Calculations on Sc2SiO5 (P-1) with r²SCAN yield a magnetization M of 0.00 μB/atom.

With the Wannier-Mott model (on r2SCAN's masses and permittivity), we obtain for ZnAlPS (R3m) (remark: by the Wannier-Mott model) a calculated E_b of the optical-gap exciton of 0.05 eV.

Calculations on CdGaSbS (Pmn21) with r²SCAN yield a bulk modulus K of 55 GPa.

With r²SCAN, we obtain for YRuGa3 (Pm-3m) a density of 7.62 g/cc, an E_compound − E_competing phases of 11 meV/atom, a cohesive energy (E_coh) of 4.42 eV atom⁻¹ and a total density of states (TDOS) at E_F of 0.34 per eV per atom.